First-principles data

Calculations on a neutral interstitial H atom in ZrNb$_{3}$C$_{2}$N$_{2}$ (P3m1, No. 156) (32-atom cell, from the pure elements) with LAK (remark: doubtful: it includes the strain energy of another functional's geometry) yield an E$_{form}$ of 0.94 eV.
Calculations on a neutral Ti vacancy in δ-TiH2 (Fm-3m) (48-atom cell, H-rich) with r²SCAN (remark: doubtful: it includes the strain energy of another functional's geometry) yield an E$_{form}$ of 0.53 eV.